First-principles data

Calculations on Mg5In2Sn (space group Immm, #71) with r²SCAN yield an interband imaginary permittivity ε″ at 0.5 eV of 92, an interband imaginary permittivity ε″ at 0.75 eV of 54, an interband imaginary permittivity ε″ at 1 eV of 37, an interband imaginary permittivity ε″ at 1.25 eV of 36, an interband imaginary permittivity ε″ at 1.5 eV of 44 and an interband imaginary permittivity ε″ at 2 eV of 26. With r²SCAN, we obtain for Ti3IrS6 (space group R-3) an interband imaginary permittivity ε″ at 0.5 eV of 57, an interband imaginary permittivity ε″ at 0.75 eV of 37, an interband imaginary permittivity ε″ at 1 eV of 19, an interband imaginary permittivity ε″ at 1.25 eV of 12, an interband imaginary permittivity ε″ at 1.5 eV of 9.4 and an interband imaginary permittivity ε″ at 2 eV of 12. With r²SCAN, we obtain for Mg6In2Al (space group P-62m, #189) an interband imaginary permittivity ε″ at 0.5 eV of 52, an interband imaginary permittivity ε″ at 0.75 eV of 48, an interband imaginary permittivity ε″ at 1 eV of 51, an interband imaginary permittivity ε″ at 1.25 eV of 52, an interband imaginary permittivity ε″ at 1.5 eV of 67 and an interband imaginary permittivity ε″ at 2 eV of 29. Calculations on Sc4AuSiN (space group Cmcm, #63) with r²SCAN yield an interband imaginary permittivity ε″ at 3 eV of 12 and an interband imaginary permittivity ε″ at 5 eV of 7.3.